Computed values

PBE run on tetragonal AgAuCu2In8 (P422, tetragonal) (remark: doubtful: it includes the strain energy of another functional's geometry) finished: enthalpy of mixing ΔH_mix from the I422 end members AgCuIn4 and AuCuIn4 = -1.165 meV/atom